DFT results

crystal optics for second-harmonic generation (r2SCAN's bands, shifted to HSE06's gap) gives β-NaFeO2-type GaLiS₂ (wavelength: 2090) a birefringence at 2090 nm of 0.041 and a shortest phase-matching SHG output wavelength of 654 nm.